Formula & Space group & System & Theory & Remark & Formation enthalpy [eV] \\
\hline
Al$_6$P$_2$As$_3$Sb & P3m1 & neutral aluminum vacancy (VAl) (site 5 of 6), 48-atom cell, from the pure elements & MACE-MPA-0 (machine-learned potential) & - & 3.49 \\
tetragonal bismuth(III) oxychloride & P4/nmm & neutral oxygen vacancy (VO), 24-atom cell, from the pure elements & MACE-MPA-0 (machine-learned potential) & doubtful: it includes the strain energy of another functional's geometry & 4.27 \\
AuSr$_2$Ge$_3$ & Fmmm & neutral germanium vacancy (VGe) (site 2 of 2), 24-atom cell, from the pure elements & optB88-vdW & doubtful: it includes the strain energy of another functional's geometry & 1.20 \\
ZnCd$_5$STe$_5$ & Pmm2 & neutral tellurium vacancy (VTe) (site 2 of 5), 24-atom cell, from the pure elements & PBEsol & - & 2.47 \\
ZnSrSbF & P4/nmm & neutral strontium vacancy (VSr), 32-atom cell, from the pure elements & r²SCAN & doubtful & 3.90 \\
Au$_6$Mg & P4/mmm & neutral gold vacancy (VAu) (12-fold site), 28-atom cell, Mg-rich & PBEsol & - & 0.32 \\
W$_2$Ta$_5$Ti$_5$ & C2/m & neutral antisite titanium on the tantalum sublattice (TiTa) (site 1 of 3), 36-atom cell, from the pure elements & HSE06 & doubtful: it includes the strain energy of another functional's geometry & 0.29 \\
ScYN$_2$ & R$\bar{3}$m & neutral yttrium vacancy (VY), 28-atom cell, from the pure elements & PET-OMat-S (machine-learned potential) & - & 8.01 \\
Zn$_6$CdSe$_7$ & R3m & neutral selenium vacancy (VSe) (site 6 of 7), 42-atom cell, from the pure elements & r²SCAN & - & 3.85 \\
Ta5W & Cmmm & neutral Ta-on-W antisite, 24-atom cell, Ta-rich & HSE06 & doubtful: it includes the strain energy of another functional's geometry & -0.03 \\
La$_2$Mg$_6$Si$_3$ & P31m & neutral magnesium vacancy (VMg) (7-fold site), 66-atom cell, from the pure elements & r²SCAN & - & 1.52 \\
Pd$_5$MgTe & P4/mmm & neutral tellurium vacancy (VTe), 28-atom cell, from the pure elements & PBEsol & - & 3.66 \\
Y6As5Bi & C2/m & neutral H interstitial, 36-atom cell, from the pure elements & LDA & doubtful: it includes the strain energy of another functional's geometry & 0.65 \\
Ba2SrPd4Sn3 & P-4m2 & neutral Ba vacancy, 30-atom cell, from the pure elements & HSE06 & doubtful: it includes the strain energy of another functional's geometry & 2.60 \\
Al$_3$Cu$_7$Ru$_2$ & P3m1 & neutral antisite aluminum on the ruthenium sublattice (AlRu) (next to 4 Al, 9 Cu and 1 Ru), 36-atom cell, from the pure elements & PBEsol & - & -1.17 \\
Ga$_4$AgAu$_3$Y$_2$ & P$\bar{4}$m2 & neutral yttrium self-interstitial (Y$_{i}$), 30-atom cell, from the pure elements & HSE06 & doubtful: it includes the strain energy of another functional's geometry & 1.82 \\
AgPbSeF & P4/nmm & neutral Ag interstitial, 32-atom cell, from the pure elements & PBEsol & - & 2.25 \\
AuScBaSe$_3$ & P2$_1$/m & neutral barium vacancy (VBa), 24-atom cell, from the pure elements & PET-MAD-S 1.6 (machine-learned potential) & - & 5.46 \\
Cs2InF5 & P4/mmm & neutral F vacancy (5-fold site), 32-atom cell, from the pure elements & PBEsol & - & 4.86 \\
RbC$_2$N$_2$I$_3$ & Pmmn & neutral nitrogen vacancy (VN), 32-atom cell, from the pure elements & r²SCAN & - & 3.88 \\
Zn$_6$Mg$_2$S$_7$Se & Cm & neutral magnesium vacancy (VMg) (site 1 of 2), 32-atom cell, from the pure elements & HSE06 & doubtful: it includes the strain energy of another functional's geometry & 6.26 \\
CsMg$_4$SbBi$_2$ & P4/mmm & neutral bismuth self-interstitial (Bi$_{i}$), 32-atom cell, from the pure elements & HSE06 & doubtful: it includes the strain energy of another functional's geometry & 2.31 \\
YK$_2$SbTe$_4$ & P2/m & neutral yttrium vacancy (VY), 32-atom cell, from the pure elements & HSE06 & doubtful: it includes the strain energy of another functional's geometry & 7.71 \\
ZnCd$_3$S$_2$Te$_2$ & P3m1 & neutral zinc vacancy (VZn), 32-atom cell, from the pure elements & r2SCAN+rVV10 & - & 2.80 \\
In$_5$As$_4$Sb & Cm & neutral indium self-interstitial (In$_{i}$), 30-atom cell, from the pure elements & SevenNet-l3i5 (machine-learned potential) & - & 1.91 \\
Ga$_4$Pt$_2$RhBa & R$\bar{3}$m & neutral gallium vacancy (VGa) (13-fold site), 32-atom cell, from the pure elements & PBEsol & - & 1.51 \\
MnTiO$_4$ & P2/c & neutral titanium vacancy (VTi), 24-atom cell, from the pure elements & r2SCAN+rVV10 & not the ground state & 14.05 \\
Ga8Te4SeS3 & Pm & neutral H interstitial, 32-atom cell, from the pure elements & r2SCAN+D3(BJ) & - & 1.38 \\
Pb$_8$S$_5$SeTe$_2$ & P2/m & neutral sulfur vacancy (VS) (site 3 of 3), 32-atom cell, from the pure elements & PET-OMAD-S (machine-learned potential) & - & 2.19 \\
VK$_2$FCl$_4$ & P4/mmm & neutral fluorine vacancy (Vac$_{F}$), 32-atom cell, from the pure elements & r2SCAN+rVV10 & doubtful: it includes the strain energy of another functional's geometry & 4.96 \\
Pd$_8$Pt$_4$Ba & C2/m & neutral palladium vacancy (VPd) (10-fold site), 26-atom cell, from the pure elements & rMS-RPBEl & doubtful: it includes the strain energy of another functional's geometry & 1.11 \\
SrIrSi & P4/nmm & neutral H interstitial, 24-atom cell, from the pure elements & r²SCAN & - & -0.62 \\